First-principles data

Q: What does r2SCAN give for BeAg₂SiSe₄ (#31)?
A: The calculated electronic band gap is 1.3 eV.

Task: estimate the r2SCAN+rVV10 result for Mo$_3$HgSe$_6$ (C2/m, No. 12).
Answer: crystal density 7.08 g/cm³

Q: What does r2SCAN give for Bi$_4$CuGeIr$_7$Te$_3$Se$_8$ (R3, No. 146)?
A: The crystal density is 11.03 g/cm³, the energy above the lowest-energy combination of other phases is 37 meV/atom and the cohesive energy is 4.23 eV atom⁻¹.

Task: estimate the r2SCAN+rVV10 result for BiSnLaLi (P4/nmm, No. 129).
Answer: shear modulus G 24 GPa and E-modulus 62 GPa

Task: estimate the r2SCAN result for the GaCaC$_3$ (0001) surface (R$\bar{3}$m, No. 166).
Answer: surface energy per unit area 0.6 J/m2

Q: What does r2SCAN give for the (21-30) surface of RuAl6Ge2 (P-62m)?
A: The surface energy per unit area is 0.9 J/m2.

Q: What does strained cells' levels (r2SCAN, without spin-orbit coupling) give for SnPd$_3$O$_8$ (P2$_1$/c, No. 14) (temperature: 900, bands: hse06, carriers: electrons, doping: 19)?
A: The electron deformation potential is 5.2 eV.

Task: estimate the Boltzmann equation in r2SCAN+rVV10, with Sn's mass set to 178.5 result for SnPt$_2$S$_6$ (P$\bar{3}$1m, No. 162) (temperature: 300, mass of: Sn, mass: 178.5).
Answer: average lattice thermal conductivity at 300 K (BTE, r2SCAN) with the atomic mass of one element changed 29.45 W/(m·K), largest eigenvalue of κ$_{lat}$ (r2SCAN, phonon BTE, T = 300 K, one element's mass altered) 43.30 W/(m·K), lowest directional κ$_L$ at 300 K (r2SCAN, phonon BTE, mass of one element altered) 1.76 W/(m·K), ratio of maximum to minimum directional lattice thermal conductivity at 300 K from the Boltzmann transport equation with r2SCAN and an altered atomic mass for one element 24.63, orientationally averaged lattice thermal conductivity κ$_l$ at 300 K with monoisotopic elements and mass substitution on one species (Peierls–Boltzmann equation, r2SCAN) 31.12 W/(m·K) and r²SCAN BTE mode-averaged phonon linewidth normalized by frequency at 300 K with mass substitution on one element 0.48 %

Task: estimate the r2SCAN result for gallium monoxide (Aea2, No. 41).
Answer: r2SCAN-calculated ε$_{inf}$ 4.18

Q: What does r2SCAN+rVV10 give for K3InSb2 (Ibam)?
A: The crystal density is 3.38 g/cm³, the energy above the lowest-energy combination of other phases is -9 meV/atom and the cohesive energy is 2.40 eV atom⁻¹.

Q: What does r2SCAN give for SnZrO$_4$ (Pmmm, No. 47)?
A: The bulk modulus B$_0$ is 209 GPa.

Q: What does HSE06 with independent particles give for Pd$_2$Rb$_4$PoSe$_2$S (Pmm2, No. 25) (wavelength: 589)?
A: The HSE06 high-frequency dielectric constant in the independent-particle approximation is 6.29.